Computed values

compound	space group	system	theory	remark	mean atomic volume [Å³/atom]
Ta<sub>4</sub>NbGa<sub>3</sub>	I4/mmm	-	DFT-PBEsol	-	16.5
ordered Ge<sub>0.4</sub>Si<sub>0.6</sub>	Imma	-	DFT-PBEsol	-	21.0
LaPt<sub>4</sub>CuGa<sub>2</sub>	C2/m	biaxial ε<sub>∥</sub> = -0.75%, (001) plane	DFT-PBEsol	doubtful: it relaxed to a cell whose proportions differ from the given one's by over 8%	16.9
CsAlAsH	P3m1	+0.8% biaxial strain in the (0001) plane	DFT (LDA)	-	23.5